DFT results

With r2SCAN meta-GGA, we obtain for an O vacancy with added 2 H near the interface of Al-doped HfO2/SiO2 on Si(001) (0.5 Å into the amorphous SiO2 from interface 2, the first interface of SiO2 with HfO2) (remark: one site in one model; this method missed its lab check) a silicon-hydrogen bond length, charge state 0 of 1.462 Å, a harmonic Si-H stretch frequency at charge 0 of 2317 cm^-1, an anharmonic Si-H stretch wavenumber, charge state 0 of 2249 cm^-1, a harmonic ν(Si-D) at q = 0 of 1667 cm^-1 and an anharmonic Si-D stretching frequency, charge state 0 of 1631 cm^-1.